Calculations on an interstitial Sn in PSG, P/Si = 0.125 (EF at midgap) with DD-PBE0 on r2SCAN geometries (remark: not checked against measurements; the glass is a bond-switching model; no lower charge was tried) yield a thermodynamically stable charge state of 2 e. Calculations on a surface Co atom (bonded to 9 Co, and to F of the adsorbate; 0.1 Å above the adsorbate-free surface's top heavy atom; one of 3 alike) beside reacted CF2 (split into CF (on Co) and F (on Co)) on pristine cobalt (0001) substrate (coverage = 1.19/nm2) with PBEsol ΔSCF on r2SCAN+rVV10 geometries (remark: its lab check passed, but had no case like this; its calibration, in a metal, may not carry over; other products may be lower; about the mean of a spin-split line) yield a Co 2p3/2 binding energy (referenced to the Fermi level, calibrated to one measured line) of 778.17 eV. With PBEsol ΔSCF on r2SCAN+rVV10 geometries, we obtain for a Cl atom (bonded to Ga of the surface; accepting 3 H bonds from O) of reacted SiMe3Cl (split into C3H9Si (on O) and Cl (on Ga)) on hydroxylated β-Ga2O3(010) (5.8 terminal OH/nm², 5.8 bridging OH/nm²) (coverage = 0.73/nm2) (remark: its lab check passed, but had no case like this; other products may be lower) a Cl 2p3/2 BE (vs. E_vac of the adsorbate-free surface, one-point calibration to experiment) of 203.43 eV. Calculations on germanium on the yttrium site neighboring zirconium on the yttrium site in C-type Y2O3 (net charge +1, electron spin 1/2, host Y sites with 6 bonds to O averaging 2.28 Å and 6 averaging 2.28 Å, symmetry close to C1) with r2SCAN on HSE06 geometries (remark: this charge is never the stable one) yield a total spin population on the Ge atoms of 0.47 electrons, a total spin population on the O atoms of 0.50 electrons, a total spin population on the Y atoms of 0.03 electrons and a total spin population on the Zr atoms of 0.01 electrons. With LC-ωPBE-D3(BJ)/SMD//B3LYP-D4, we obtain for Si–Ge bond oxidation by aqueous H2O2/NH3 in the Si(OH)3-GeH3 cluster model of SiGe (3 more explicit waters, c(etchant) = 1 mol/L, etchant preassembled, oxidation in multiple steps) (remark: this method missed its lab check) a reactant-complex free energy at 25 °C, referenced to the free reactants of 17.9 kJ mol⁻¹, an activation free energy from the separated reactants to the first transition state (Si–O bond formation) at 25 °C of 55.1 kJ mol⁻¹, a Gibbs free energy change for forming the intermediate adduct from the separated reactants at 25 °C of 42.9 kJ mol⁻¹, a TS2 free energy at 25 °C referenced to infinitely separated reactants (Ge-O bond making, Si-Ge and O-O bond breaking, H transfer) of 81.0 kJ mol⁻¹ and a ΔG(separated reactants → product complex) at 25 °C of -440.5 kJ mol⁻¹. With optB88-vdW//rev-vdW-DF2, we obtain for CH3C(CH3)NCHCH2 adsorbate on Ni2Al3(10-11), Al-terminated (remark: the same calculation in rev-vdW-DF2 missed its lab check on binding energies) a ΔG of adsorption at 200 °C and a pressure of 10 Pa, harmonic adsorbate model of -1.38 eV, a ΔG of adsorption at 300 °C and a pressure of 10 Pa, harmonic adsorbate model of -1.06 eV and a ΔG of adsorption at 400 °C and a pressure of 10 Pa, harmonic adsorbate model of -0.73 eV. Calculations on the reaction Ir(CH2CHCHCH2)(Cp)* → Ir(CH2CHCHCH2)* + (Cp)* on Ir(211) precovered with 5.5 H per nm² (periodic surface cell of 1.82 square nanometres) with rev-vdW-DF2 (remark: this method missed its lab check on clean surfaces' barriers; the barrier may be far too high, as the path may not begin at the reactant's lowest pose; DFT didn't follow the whole path) yield an activation barrier relative to the adsorbed reactant of 1.52 eV and a transition-state energy relative to the gas-phase reactant of -1.80 eV. With optB86b-vdW on r2SCAN geometries, we obtain for zinc diffusion by exchange with a vacancy in MoC (space group P-6m2, #187) (on the Mo sublattice, in a pair with one Mo vacancy) (remark: the same calculation in r2SCAN missed its lab check) an activation energy of diffusion at a fixed vacancy concentration of 2.32 eV. With r2SCAN + one-dimensional multiphonon theory with HSE06 coupling, we obtain for C on Si's site next to Hf on Si's site in β-Si3N4 (space group P63/m) (net spin 1 μB at charge -1 and 0 μB at charge -2) (remark: it has rearranged away from the named sites; one vibration describes it poorly; such values missed their lab check badly, and real capture can be far faster) a direct multiphonon electron capture cross-section at room temperature, charge state -1 of 2.9e-16 cm². With ωB97X-D3(BJ), we obtain for the pre-reaction complex of the gas-phase ligand exchange TaBr5 + SiH(CH3)3 → TaHBr4 + SiBr(CH3)3 (singlet spin state) a tantalum–bromine distance for the bond that the reaction cleaves of 2.47 Å, a tantalum-bromine bond order from Mayer analysis for the bond that the reaction breaks of 1.11, a silicon–hydrogen distance for the bond that the reaction cleaves of 1.52 Å, a silicon-hydrogen bond order from Mayer analysis for the bond that the reaction breaks of 0.58, a Ta-H internuclear distance for the bond formed in going from reactants to products of 1.96 Å and a Mayer bond index of the Ta-H bond that the reaction creates of 0.28. Calculations on the etch step (*Ge)2(*GeH)GeCl + HCl(g) → (*Ge)(*GeH)GeCl2 + *GeH (HCl breaking the Ge-Ge back bond) on H/Ge(100)-(2×1) with H-Ge-Ge-H dimers (lateral cell size: 1.28 nm²) with transition-state theory on r2SCAN+rVV10 (remark: this method missed its lab check on barriers) yield a log10 of the elementary-step rate per free surface site in s⁻¹ from the gas at p = 1 Torr and T = 25 °C of -17.3, a log10 of the elementary-step rate per free surface site in s⁻¹ from the gas at p = 1 Torr and T = 250 °C of -8.6, a log10 of the elementary-step rate per free surface site in s⁻¹ from the gas at p = 1 Torr and T = 600 °C of -3.9, a log10 of the rate constant in s⁻¹ for reaction from the adsorbed state at 25 °C of -12.4, a log10 of the rate constant in s⁻¹ for reaction from the adsorbed state at 250 °C of -1.8 and a log10 of the rate constant in s⁻¹ for reaction from the adsorbed state at 600 °C of 3.8. With RPBE//rev-vdW-DF2, we obtain for the reaction AlHF* → AlH* + F* on Pt(111) (remark: this method puts whole depositions too far uphill) a reaction energy E_rxn, non-interacting separate adsorbates of 1.49 eV. With r²SCAN, we obtain for Ge on B's site in TaB2 (space group P6/mmm) a net Bader charge of germanium of -0.69 e, a magnetic moment on the Ge atom of 0 Bohr magnetons, a V_rel of 12.4 Å3 and a shortest Ge-B interatomic distance of 1.97 Å. Calculations on reacted WCl6 (split into Cl5W (on Hf and O) and Cl (on Hf)) on a-HfO2 (6.7 OH/nm²) (coverage = 0.84/nm2) with r2SCAN on r2SCAN+rVV10 geometries (remark: one small patch, and a learned potential made the glass; other products may be lower) yield a change in vacuum level on adsorption (after minus before) of 0.92 eV. With RPBE//rev-vdW-DF2, we obtain for HBr on the Al-terminated (110) surface of D0₂₃ ZrAl3 (remark: the same calculation in rev-vdW-DF2 missed its lab check) an adsorption energy E_ads (negative = bound) of 0.00 eV. Calculations on an H interstitial defect near the SiO2–GaN(1-100) interface (depth of 2.1 Å in amorphous SiO2 from interface 1, 1 O neighbor(s) in charge state +1, 1 Ga neighbor(s) in charge state -1) with TASK (remark: one site in one model; its depth differs with its charge; the same calculation in HSE06 missed its lab check) yield an ε(+1/-1) − E_VBM, GaN of 2.92 eV.